DFT results

LAK on r2SCAN geometries predicts that β-Ga2O3 (C2/m) with Mo on 2.5% of the Ga sites (9.5×10²⁰ cm⁻³) (periodic array of neutral dopants, site beside 6 O, at the undoped r2SCAN lattice, no spin-orbit coupling) (remark: not checked against measurements) has a Mo character of the CBM of 0.7 % and a CBM exchange splitting ΔE_ex (minority − majority) of 0.012 eV.
TASK on r2SCAN geometries predicts that ZnO (P63mc) with Mo on 6.25% of the Zn sites (2.6×10²¹ cm⁻³) (periodic array of neutral dopants, at the undoped r2SCAN lattice, no spin-orbit coupling) (remark: not checked against measurements; dopant states pin the Fermi level, so the carrier count is an estimate) has a Mo character of the CBM of 2.9 % and a CBM exchange splitting ΔE_ex (minority − majority) of 0.216 eV.